According to LDA, tetragonal Fe2IrAl (P4/mmm, no. 123) has a density of states within about 0.2 eV of the Fermi level of 1.414 states/eV per atom, a mean Fermi velocity of 2.419 10⁵ m/s, a spin polarisation near the Fermi level of -21.73 % and a largest spin moment on one atom of 0.648 μB.

According to rev-vdW-DF2, trigonal WMoSe3Te (P3m1, no. 156) (uniaxial [11-20] strain of -2.25%, laterally clamped) has a calculated band gap of 0.73 eV.

According to r²SCAN+rVV10, orthorhombic FeCoB2 (Pmn2_1, no. 31) has a net magnetic moment of 0.31 μB per atom.

According to PET-OMat-S (machine-learned potential), orthorhombic CoAgCu2 (Pmm2, no. 25) (uniaxially strained by +0.8% along [001]) has a volume of 13.3 Å³ per atom.

According to GFN1-xTB (tight binding), orthorhombic AlB3N4 (Imm2, no. 44) (at a pressure of 4.5 GPa) has a mean electron effective mass of 1.08 electron masses.

According to LDA, tetragonal europium titanate (I4/mcm, no. 140) ((001) biaxial strain, ε_∥ = +2.4%, ε_⊥ = 0) has a mean distance to the nearest neighbour of 2.070 Å, a shortest distance from O to its first shell of neighbours of 1.945 Å and a longest distance from O to its first shell of neighbours of 1.977 Å.

According to PBE+D3(BJ), trigonal ordered WSe1.75Te0.25 (P3m1, no. 156) (under biaxial strain of -2.4% in the (0001) plane) (remark: without LO-TO splitting) has a highest zone-center phonon frequency of 309 cm⁻¹.

According to PET-OMAD-S+D3(BJ) (machine-learned potential), tetragonal bismuth thiophosphate (I-4, no. 82) has an elastic constant C44 of 19.26 GPa, a Poisson's ratio (Hill average) of 0.322, a longitudinal speed of sound in a polycrystal of 3.797 km/s, a transverse speed of sound in a polycrystal of 1.945 km/s and an elastic Debye temperature of 232.4 K.

At the MACE-MPA-0 (machine-learned potential) level, rhombohedral CuGaC2O6 (R-3, no. 148) shows an elastic constant C11 of 188.6 GPa, an elastic constant C12 of 81.95 GPa, an elastic constant C13 of 50.53 GPa, an elastic constant C33 of 111.3 GPa and an elastic constant C44 of -5.38 GPa.

According to LDA, tetragonal AgCuIn2 (P4mm, no. 99) has a formation energy of 0.07 eV per atom.

At the r2SCAN level, GeSi11 (C2) shows a volume of 20.3 Å³ per atom.

According to rigid-ion Morse (force field), triclinic Sn2GeSiO8 (P1, no. 1) has a volume of 10.4 Å³ per atom.